| Formula | Space group | System | Functional | Remark | Result |
|---|---|---|---|---|---|
| Sr2Mn2OTe2F2 | I4/mmm | -1.5% uniaxial strain along [110], other dimensions held | r2SCAN meta-GGA | - | min. optical phonon freq. at Γ (imag. as negative) 71.53 cm⁻¹ |
| TiHfMoSi6 | P2 | - | DFT-LDA | - | computed electronic band gap 0.00 eV |
| Nb2Ir3 | Immm | - | r2SCAN meta-GGA | - | formation enthalpy -0.52 eV per atom |
| NiAg3 | Pmmm | - | EAM (force field) | doubtful: it relaxed to a cell whose proportions differ from the given one's by over 8% | V/N 15.9 A^3/atom |